Calculated properties

Cu2PbSb2Sr [P-3m1, no. 164]
functional: r2SCAN
min. optical phonon freq. at Γ (imag. as negative): 37.15 cm⁻¹

CoGe2IrSi2 [R-3m, no. 166]
functional: rev-vdW-DF2
volume: 15.2 Å³/atom

rocksalt PbSe
functional: optB88-vdW
remark: without LO-TO splitting
ω_max(Γ): 44 cm⁻¹
observed: zone-centre TO phonon = 5.4 meV (far-infrared reflection)

ordered Rb0.5Na0.5Mg0.25Zn0.75As [Fmm2, no. 42], at 1.5 GPa
functional: LDA
volume: 22.4 Å³/atom

NVW [C2/m, no. 12]
functional: v2-sregTM
density of electronic states g(E) within roughly 0.2 eV on either side of the Fermi level: 0.577 states/eV per atom

Hf3InN [Pmmm, no. 47]
functional: PBEsol
formation energy from the elements: -0.86 eV atom⁻¹

KHSe [R3m]
functional: LDA
min. optical phonon freq. at Γ (imag. as negative): 103.4 cm⁻¹

H6NiPt [R-3, no. 148]
functional: PBEsol
bulk modulus B: 50 GPa

BaFe2PAs [I4mm], +0.75% uniaxial strain along [100]
functional: r2SCAN
volume: 18.6 Å³/atom

Au2BaSe2SnTe2 [C2, no. 5]
functional: HSE06
min. optical phonon freq. at Γ (imag. as negative): 27.16 cm⁻¹

HfN6Ti2Zn3 [C2/m, no. 12]
functional: PET-OMat-S (machine-learned potential)
formation energy from the elements: -0.83 eV atom⁻¹

AgCdCuS4Sn [I-4, no. 82]
functional: PBEsol
remark: without LO-TO splitting
ω_max(Γ): 330 cm⁻¹

Ti2IClBr4 [Pm]
functional: r2SCAN+D3(BJ)
volume: 29.2 Å³/atom

AsBi3Ca4K4 [I4mm, no. 107]
functional: r2SCAN
ε∞ (isotropic average): 5.947
polarization-averaged long-wavelength refractive index: 2.439

MgNbPt2 [P4/mmm]
functional: LDA
remark: without LO-TO splitting
ω_max(Γ): 320 cm⁻¹

CsRbIBr [Imm2]
functional: r2SCAN+D3(BJ)
effective mass of electrons: 0.38 m_e